{"compound": "hydrogenation of hfac* by N₂H₄* to hfacH* and NH₂NH* on Ir(111)", "system": "Hhfac: hexafluoroacetylacetone (enol), hfac: hexafluoroacetylacetonate", "method": "r²SCAN+rVV10//rev-vdW-DF2", "remark": "the same calculation in rev-vdW-DF2 missed its lab check; a lower minimum lies just before the saddle; the top lies below the separated reactants or products", "E_act vs. separately adsorbed reactants [eV]": -0.06}